the aqueous cleavage of the Si-C bond of SiF3-CH2SiH3 (a cluster model of SiC or SiCO) by HF2⁻, 3 further explicit waters, etchant at 1 mol/L, associative path | r2SCAN-D4/SMD//B3LYP-D4 (remark: this method missed its lab check) | Gibbs free energy of the product complex relative to the separated reactants at 25 °C: -93.2 kJ/mol
4H-SiC (P6$_{3}$mc, hexagonal), germanium diffusing interstitially, path: the lowest for long-range travel within one plane, charge 0 | hybrid DFT (HSE06) (remark: not checked against measurements) | migration energy ΔE$_{m}$: 1.89 eV
wurtzite GaN co-doped with Zn (25% of cation sites) and Nb (12.5% of cation sites), zero external stress, single Ga$_{30}$Zn$_{12}$Nb$_{6}$N$_{48}$ SQS cell, lowest-lying free (unconstrained) switching path found, 48-f.u. cell | DFT (r2SCAN) (remark: not checked against measurements) | energy barrier to polarisation reversal, ΔE$_{b}$: 81.1 meV per formula unit
Q³ α-cristobalite SiO$_{2}$(101) surface (4.9 SiOH nm⁻²), band of the O-H stretch of OH bonded to Hf and Si (one mode per cell) at the reacting site before the step Hf-O-H* + HfCl4 → Hf-O-HfCl3* + HCl (earlier: HfCl4 binds at O-H and loses Cl as HCl, then H2O replaces the grafted group's Cl with OH, releasing HCl (three times)), computational cell 1.6 nm² in area | r2SCAN+rVV10 | mean length of the bonds involved in the stretch: 0.969 Å | bond-projected interatomic force constant in Cartesian coordinates: 46.2 eV/Å²
SiH$_{3}$(ads) on PtSi(011) (b < a < c setting) with outermost Si layer | rev-vdW-DF2 | d$_{min}$(Si_ads-Si_surf): 2.35 Å | Si-H bond length of the adsorbed species: 1.49 Å
β-phase Si$_{3}$N$_{4}$ (0001) surface with areal densities of 6.0 NH$_{2}$/nm² and 6.0 NH/nm², band of the bend of CH bonded to two C and Hf (the 5th highest in wavenumber of 5 such; 5 modes per cell) at the reacting site after the step N-H* + Hf(MeCp)2Me(OMe) → N-Hf(MeCp)2(OMe)* + CH4, computational cell 1.5 nm² in area | rev-vdW-DF2 (remark: not checked against measurements; the product may have lower forms) | IR band intensity per simulation cell (electric field along the surface normal): 28 km/mol
hafnon (HfSiO$_{4}$), $\mathrm{H_{i}}$-$\mathrm{Vac_{Hf}}$ pair, charge 0, spin 1/2, about C1 symmetry, nucleus: Hf with 8 O at 2.11 to 2.26 Å, 4.59 Å from the atom with the most spin | hybrid DFT (HSE06) (remark: this charge is never the stable one; the isotropic part lacks core polarization) | isotropic component of the ¹⁷⁷Hf hyperfine tensor: -1.38 MHz | dipolar ¹⁷⁷Hf hyperfine coupling constant T (A∥ = a$_{iso}$ + 2T): -0.06 MHz
zinc-blende AlP (F-43m), B on P's site | r2SCAN with HSE06 band edges (remark: a further charge may be stable) | maximum stable charge state, q$_{max}$: 0.00 e | lower limit of the stable charge states: -2 e
gaseous Sc(C5Me5)3 | PBE0-D3(BJ) | permanent electric dipole moment: 3.37 D | E$_{HOMO}$: -4.84 eV | computed HOMO–LUMO gap: 3.66 eV | zero-point correction: 1753.1 kJ/mol | S°_298: 915 J/(mol K) | wavenumber of the strongest IR-active mode in the harmonic approximation: 3026 1/cm
gaseous PO(OH)⁺, doublet, cation of: hydroxooxophosphorus | ωB97X-D3(BJ) | harmonic frequency ω_1 (of 6 modes, lowest first): 333 1/cm | harmonic frequency ω_2 (of 6 modes, lowest first): 448 1/cm | harmonic frequency ω_3 (of 6 modes, lowest first): 808 1/cm | harmonic frequency ω_4 (of 6 modes, lowest first): 1006 1/cm | harmonic frequency ω_5 (of 6 modes, lowest first): 1282 1/cm | harmonic frequency ω_6 (of 6 modes, lowest first): 3671 1/cm
gas-phase reaction ZnCl(OCH$_{2}$CF$_{3}$)⁻ → ZnCl⁻ + OCH$_{2}$CF$_{3}$ | ωB97M-V//ωB97X-D3(BJ) (remark: not checked against measurements) | E$_{diss}$ at 0 K: 2.66 eV
clean (110) surface of molybdenum, Mo(CO)6 adsorbed on a full inhibitor layer of hexafluoroacetylacetone (enol) (bound by Hhfac → C5HO2F6* + ½ H2; 2.6 per nm²), less one molecule per cell,, 1.54 nm² of surface per supercell | r2SCAN+rVV10 | shortest oxygen–molybdenum distance, from the molecule to the surface: 2.26 Å | elevation of the precursor's Mo above the highest non-hydrogen atom of the undisturbed layer: 1.0 Å | Bader net charge of the adsorbate: -0.02 e
1 ML H(fcc)/Ru(0001), reaction aniline → C6H6N* + H* (by C-H scission), 1.01 nm² of surface per supercell | r2SCAN+rVV10 | C–H separation at the saddle point for the bond that breaks: 1.72 Å | lower bound on the imaginary frequency of the transition state: 368 1/cm
dissociative ionization of gas-phase SnHF$_{2}$ by electron impact to give SnHF⁺ + F + 2e⁻ | B2GP-PLYP-D3(BJ)//ωB97X-D3(BJ) (remark: not checked against measurements) | minimum energy thermochemically required for the reaction at 0 K: 12.79 eV
H/Si$_{0.5}$Ge$_{0.5}$(100)-(2×1) with two H per dimer (one on each atom), band of the Ge-H stretch of GeH bonded to Ge and two Si (one mode per cell) at the reacting site before the step Si-H* + MoO2Cl2 → Si-MoO2Cl* + HCl, computational cell 1.2 nm² in area | rev-vdW-DF2 (remark: one random arrangement of the alloy) | harmonic frequency: 1973 1/cm
Ge, $\mathrm{B_{Ge}}$-$\mathrm{As_{Ge}}$ pair, at the measured lattice, charge 0, atom: As with 1 B at 2.18 Å and 3 Ge at 2.52 Å, part of the defect | HSE06 ΔSCF on r2SCAN geometries (remark: such values missed their lab check; one k-point can split like atoms by about 0.3 eV) | ΔE$_{B}$(As 3d) relative to As_Ge (q = +1): -0.21 eV